Simulation summary

Calculations on 1T-PdSe2 (initially C2/m) with BLYP (remark: doubtful: it includes the strain energy of another functional's geometry) yield a ΔE relative to Pnnm of -12.86 meV/atom. Calculations on cubic CN (space group F-43m, No. 216) with DFT-LDA (remark: doubtful: it includes the strain energy of another functional's geometry) yield a ΔE relative to Pnnm of 1899 meV/atom.